Simulation summary

non-crystalline InGaZnO4, O atom (bonded to 1 In and 3 Zn; 2.70 Å from the defect) at an O vacancy holding one H (charge -1; as H on metal; the missing O was bonded to 2 Ga and 1 Zn; nearest metals Ga at 1.9 Å, Zn at 2.1 Å, Ga at 2.7 Å, Ga at 3.1 Å and Zn at 3.4 Å) by HSE06 on r2SCAN geometries (remark: such values missed their lab check; a learned potential made the glass; it may ionize in a larger cell; metals trap two of the electrons, and in HSE06 such forms are almost never as stable as charge +1) → quadrupole coupling C_Q of ¹⁷O -2.62 MHz